formula & case & functional & remark & ionization potential (IP) [eV] \\
\hline
WSSe & nanosheet & DFT (LDA) & doubtful & 6.05 \\
W$_{2}$Se$_{3}$Te & nanosheet, biaxial strain ε$_{∥}$ = +0.8% & DFT (LDA) & doubtful & 4.88 \\
CdTiCl$_{6}$ & nanosheet, biaxial strain ε$_{∥}$ = +0.8% & hybrid DFT (HSE06) & - & 8.74 \\
SbBiSeTe$_{2}$ & nanosheet & DFT-PBE & doubtful & 5.21 \\
Bi2OSe2 & sheet, on the lattice of Bi2OS2 & DFT-PBEsol & - & 5.27 \\
GeBi$_{2}$Te$_{4}$ & nanosheet, -1% uniaxial strain along the shortest lattice vector & DFT (r2SCAN) & doubtful & 4.73 \\
Sn$_{2}$SiGeSe$_{8}$ & nanosheet, biaxial strain ε$_{∥}$ = +4.8% & DFT-PBE & - & 6.14 \\
germanium monosulfide & nanosheet & PBEsol+D3(BJ) & doubtful: it relaxed to a cell whose proportions differ from the given one's by over 8% & 4.71 \\
gallium(II) sulfide & nanosheet, biaxial strain ε$_{∥}$ = +1.5% & rev-vdW-DF2 & - & 6.14 \\
GeSnI$_{4}$ & nanosheet, biaxial strain ε$_{∥}$ = +1.5% & DFT-PBE & - & 5.91 \\
GeSb$_{2}$Se$_{4}$ & nanosheet, biaxial strain ε$_{∥}$ = -1.6% & rev-vdW-DF2 & doubtful & 4.95 \\
Zr$_{2}$SnPtSe$_{8}$ & nanosheet, -0.8% uniaxial strain along the shortest lattice vector & DFT (LDA) & - & 5.56 \\
CdSn2O3 & sheet, on the lattice of MgSn2O3 & DFT-PBE & - & 4.71 \\
cadmium iodide & nanosheet & WC & - & 6.42 \\
InGaS$_{2}$ & nanosheet, in the InGaSe$_{2}$ lattice & DFT-PBEsol & doubtful & 6.21 \\
hafnium diselenide & nanosheet & BLYP & - & 6.15 \\
Sc$_{2}$P$_{2}$SeS$_{3}$Te$_{2}$ & nanosheet & RPBE & doubtful & 5.95 \\
In$_{2}$TeSe & nanosheet, biaxial strain ε$_{∥}$ = +3% & SCAN & doubtful & 5.97 \\
In$_{2}$Ga$_{4}$Se$_{3}$S$_{3}$ & nanosheet & DFT-PBEsol & doubtful & 6.02 \\
In$_{4}$AlGaS$_{6}$ & nanosheet & DFT-PBE & doubtful & 6.40 \\
H$_{4}$MgCdO$_{4}$ & nanosheet, biaxial strain ε$_{∥}$ = +1% & DFT-PBEsol & - & 4.15 \\
GeSSe & nanosheet, biaxial strain ε$_{∥}$ = -0.8% & RPBE+D3 & doubtful & 5.49 \\
WSeTe & nanosheet & DFT-PBEsol & doubtful & 5.33 \\
B3P2N & sheet & DFT-PBEsol & - & 4.45 \\
WMoS$_{2}$Se$_{2}$ & nanosheet & rev-vdW-DF2 & - & 5.61 \\
Ta$_{2}$W$_{2}$Se$_{3}$STe$_{4}$ & nanosheet & DFT-PBEsol & - & 5.04 \\
Zr2P2ClBr & sheet, +1% biaxial strain in its plane & AM05 & doubtful & 4.09 \\
BiSb3S6 & sheet, +0.8% biaxial strain in its plane & PBE+D3(BJ) & - & 5.88 \\
gallium selenide & nanosheet & DFT-PBEsol & - & 5.88 \\
Mo$_{2}$Te$_{3}$S & nanosheet & HSE06@PBE & doubtful & 4.83 \\
cadmium bromide & nanosheet, in the CdCl$_{2}$ lattice & DFT-PBEsol & - & 6.89 \\
CoCrCl6 & sheet, +2% uniaxial strain along a shortest lattice vector & DFT (LDA) & - & 6.37 \\